[CCSD(T)//PBE0-D3(BJ)] gas-phase reaction Ge(mmp)2 → Ge(mmp) + mmp, mmp: 1-methoxy-2-methyl-2-propoxo (remark: not checked against measurements): bond dissociation enthalpy at 298 K = 413.3 kJ/mol
[r²SCAN-D4//PBE0-D3(BJ)] gas-phase reaction Cd(OMe)2 → Cd(OMe) + OMe (remark: not checked against measurements): bond dissociation enthalpy at 298 K = 246.7 kJ/mol
[ωB97M(2)//PBE0-D3(BJ)] the gas-phase reaction ZrCpCl3 → ZrCpCl2 + Cl (remark: not checked against measurements): bond dissociation enthalpy at 298 K = 459.0 kJ/mol
[PBE0-D3(BJ)] gas-phase reaction Ag(hfac)(N2) → Ag(hfac) + N2, hfac: hexafluoroacetylacetonato (remark: not checked against measurements): bond dissociation enthalpy at 298 K = 41.4 kJ/mol, reaction entropy at 298 K and 1 bar = 126 J/(mol K)